First-principles data

[optB88-vdW//rev-vdW-DF2] reaction Rh(cod)(Cp)* → Rh(Cp)* + cod* on Rh(111) precovered with 5.1 H per nm², 1.57 nm² cell, cod: 1,5-cyclooctadiene (remark: the same calculation in rev-vdW-DF2 missed its lab check on clean surfaces' barriers; any barrier to entering the layer is left out; DFT didn't follow the whole path): saddle-point energy with respect to the gaseous reactant = 0.05 eV
[RPBE-D3//r²SCAN+rVV10] C5H5N/bare GaSb(110), undissociated, 0.63 molecules/nm² (remark: the same calculation in r2SCAN+rVV10 missed its lab check): adsorbate binding energy E_b (more negative = stronger binding) = -0.97 eV